At the ωB97M-V without VV10//ωB97X-D3(BJ) level, gaseous GaF3 (name: gallium trifluoride) (remark: not checked against measurements) shows a mean electronic polarisability at zero frequency of 3.65 Å3.

According to ωB97M-V without VV10//ωB97X-D3(BJ), gaseous Zr(CF3)Cl3 (name: trichloro(trifluoromethyl)zirconium) (remark: not checked against measurements) has a mean electronic polarisability at zero frequency of 14.6 Å3.

According to ωB97M-V without VV10//ωB97X-D3(BJ), gaseous HfCl3(OtBu) (name: (tert-butoxo)trichlorohafnium) (remark: not checked against measurements) has a mean electronic polarisability at zero frequency of 20.0 Å3.

According to ωB97M-V without VV10//ωB97X-D3(BJ), gaseous WHF4 (name: tetrafluorohydridotungsten) (remark: not checked against measurements) has a mean electronic polarisability at zero frequency of 6.30 Å3.